| formula | space group | system | theory | remark | result |
|---|---|---|---|---|---|
| fourth transition state in the aqueous cleavage of the Si-N bond of Si(NH2)3-NHSi(NH2)3 (a cluster model of silicon nitride) by HF | - | 3 further explicit waters, etchant at 1 mol/L, associative path; at this point: Si-N breaks | B3LYP-D4/C-PCM | - | d(Si–N) for the bond to the leaving group 2.806 Å; imaginary frequency magnitude 80 1/cm |
| MoCp(CO)2 adsorbed on Mo(111) | - | - | RPBE//rev-vdW-DF2 | the same calculation in rev-vdW-DF2 missed its lab check | formation energy relative to Mo(s), CH4(g), H2O(g) and H2(g) 8.44 eV |
| MoOCl4 on an initially clean TiO2(101) surface, anatase polymorph | - | coverage 0.86 per nm², reacted: split into MoOCl3 (on O and Ti) and Cl (on Ti), 1 Mo-Cl bond opened | rev-vdW-DF2//r2SCAN+rVV10 | not checked against measurements; other products may be lower | reaction energy for chemisorption from the gas, with reaction at the surface (negative = exothermic) -1.33 eV |
| the aqueous cleavage of the Ge-O bond of Ge(OH)3-OSi(OH)3 (a cluster model of SiGe's oxide) by H2O2 (keeping its O-O bond) | - | 3 further explicit waters, etchant at 1 mol/L, associative path | LC-ωPBE-D3(BJ)/SMD//B3LYP-D4 | this method missed its lab check | Gibbs free energy change from the separated reactants to the product complex at 25 °C 44.0 kJ mol⁻¹ |
| amorphous InGaZnO_x (In/Ga/Zn molar ratio 2/1/1) | - | In atom (bonded to 5 O; 2.50 Å from the defect) at interstitial H (charge -1; as H on metal; nearest metals Zn at 1.7 Å, Zn at 1.7 Å, In at 2.5 Å, Ga at 3.0 Å and Zn at 3.2 Å) | HSE06 on r2SCAN geometries | such values missed their lab check, which had only other elements; a learned potential made the glass; usually not the lowest form at this charge | ¹¹⁵In nuclear quadrupole coupling constant (C_Q) 166 MHz |
| low-density a-InGaZnO4 (ρ = 4.75 g/cm³) | - | O atom (bonded to 1 In and 2 Ga at 1.83 to 2.04 Å), non-defective cell, melt-quench realization 6 | r2SCAN with semicore states | such values missed their lab check; a learned potential made the glass | NQCC C_Q for ¹⁷O 5.55 MHz |
| PtAl | P213 | free-standing [111] nanowire (d = 1.09 nm), Al27Pt27 per period, 54 atoms in total | DFT (r2SCAN) | partly reconstructed from the ideal cut | Fermi-level DOS per atom 0.460 states/(eV atom) |
| aqueous SiF3-OSiH3 + H2PO4⁻ reaction (Si–O cleavage, SiO2 cluster model) | - | 3 additional explicit water molecules, 1 M etchant, associative mechanism | ωB97M-V/SMD//B3LYP-D4 | this method missed its lab check | electronic energy of the pre-reaction complex with respect to the separated reactants -32.8 kJ mol⁻¹; ΔE_elec of the first intermediate (adduct) vs. separated reactants -80.5 kJ mol⁻¹; electronic energy change from the separated reactants to the second transition state, in which a new Si–O bond is formed -58.5 kJ mol⁻¹; electronic energy of the addition intermediate Int2 relative to the separated-reactant asymptote -90.0 kJ mol⁻¹; E(TS3) − E(separated reactants) for the step with 2 H transfers -55.3 kJ mol⁻¹; electronic energy ΔE of the third reaction intermediate (adduct) measured from the separated reactants -59.8 kJ mol⁻¹ |
| gaseous GaMe2(OAc)⁺ | - | doublet, cation of: (acetato)dimethylgallium | ωB97X-D3(BJ) | - | maximum Hirshfeld spin population on a single CH3 ligand 0.71; Hirshfeld spin population on the acetato ligand 0.03 |
| Ru(0001), with a quarter layer of O in hcp hollows (2×2) | - | N atom (in C6H18HfN3; bonded to 2 C and Hf, and to Ru of the surface) of the adsorbed product of the step Hf(NMe2)4 → Hf(NMe2)3* + NMe2*, coverage 0.99 per nm² | RPBE ΔSCF on r2SCAN+rVV10 geometries | not checked against measurements; the product may have lower forms | N 1s CLS (reference: N bonded to 2 C and Hf in gaseous Hf(NMe2)4, adsorbate-free surface WF added) 0.37 eV |
| gallium(III) nitride | - | S(N)-Fe(Ga) pair, charge +1, C3v symmetry, local vibrational mode: the highest of 2, mainly a stretch of Fe-S, in a phonon gap | DFT (r2SCAN) | its lab check passed, but had no case like this | harmonic wavenumber 397 1/cm; vibrational frequency in the harmonic approximation with the defect's sulfur-32 replaced by sulfur-34 389 1/cm |
| (0001)-oriented β-Si3N4 covered by NH2 and NH species at respective areal densities of 6.0 and 6.0 per nm² | - | etch step (*N)2ZrF2 + H2O(g) → (*N)ZrF2(OH) + *NH (H2O breaking the Zr-N back bond; once the site has reacted with 1 HF; Zr in place of the reacting Si atom; the site also has a dative bond to *NH; the site also has a dative bond to *NH2), 1.50 nm² supercell | rev-vdW-DF2//r2SCAN+rVV10 | not checked against measurements; other bonds change too | reaction energy from separated reactants to product at the most favorable site found -0.88 eV |